DFT (PBEsol) predicts that the (112̄0) face of Zr₂PtPdGa₂ (P6̄m2, No. 187) (11.2-Å-thick slab) has a surface formation energy of 1.93 J/m^2.
r2SCAN meta-GGA predicts that the (001) face of Ca₂ScO₃ (Immm, No. 71) (19.7-Å-thick slab) has a surface formation energy of 0.82 J/m^2.
HISS predicts that the (11-20) surface of Sc3HfC2S2 (P3m1) (8.5 Å film) (remark: doubtful: it includes the strain energy of another functional's geometry) has a surface formation energy of 2.07 J/m^2.
r2SCAN meta-GGA predicts that the (100) surface of KAg2VO4 (I-42m) (5.8 Å film) has a surface formation energy of 0.41 J/m^2.
r2SCAN meta-GGA gives the (110) surface of SrCa2Zn3 (P4/mmm) (10.4 Å film) a surface formation energy of 0.68 J/m^2.
HSE06 hybrid DFT gives the (112̄0) face of Nb₂CSb (R3̄m, No. 166) (6.5-Å-thick slab) (remark: doubtful: it includes the strain energy of another functional's geometry) a surface formation energy of 2.03 J/m^2.
vdW-DF3-opt2 predicts that the (112̄0) face of ordered In₀.₆Ga₀.₄P₀.₈Sb₀.₂ (R3m, No. 160) (8.2-Å-thick slab) (remark: doubtful: it includes the strain energy of another functional's geometry) has a surface formation energy of 0.56 J/m^2.
PET-OMat-S (machine-learned potential) gives the (10-10) surface of Pt5Ni (P-62m) (16.3 Å film) a surface formation energy of 1.85 J/m^2.
r²SCAN+rVV10 gives the (110) surface of Y2NiF8 (C2/m) (11.0 Å film) a surface formation energy of 1.26 J/m^2.
DFT (PBEsol) predicts that the (110) face of Mg₄Pd₅Au (P4/mmm, No. 123) (4.5-Å-thick slab) has a surface formation energy of 1.18 J/m^2.
DFT-LDA predicts that the (112̄0) face of SrPdNiZn (R3m, No. 160) (4.3-Å-thick slab) (remark: doubtful: it includes the strain energy of another functional's geometry) has a surface formation energy of 1.44 J/m^2.
MACE-MPA-0 (machine-learned potential) gives the (110) face of TiCu₂Ga (Fm3̄m, No. 225) (8.4-Å-thick slab) a surface formation energy of 1.47 J/m^2.
DFT-LDA gives the (110) face of ScNi₂Zn (P4/mmm, No. 123) (11.0-Å-thick slab) (remark: doubtful: it includes the strain energy of another functional's geometry) a surface formation energy of 1.55 J/m^2.
WC gives the (100) face of Li₂PbGeSe₄ (I4̄2m, No. 121) (3.4-Å-thick slab) (remark: doubtful: it includes the strain energy of another functional's geometry) a surface formation energy of 0.45 J/m^2.
r2SCAN meta-GGA predicts that the (110) face of Ta₅Cu (C2/m, No. 12) (6.4-Å-thick slab) has a surface formation energy of 2.81 J/m^2.
HSE06 hybrid DFT predicts that the (110) face of ordered W₀.₅Mo₀.₅Si (P4mm, No. 99) (6.7-Å-thick slab) (remark: doubtful: it includes the strain energy of another functional's geometry) has a surface formation energy of 2.43 J/m^2.